Crystal, Symmetry, Case, Theory, Result
Zn3STe2, #156, +0.5% uniaxial deformation along [1-100], HSEsol, calculated direct band gap 1.081 eV
titanium germanide (TiGe), #65, using the TiSi cell parameters, SCAN+rVV10, DOS near E_F (about ±0.2 eV) 0.477 states/eV per atom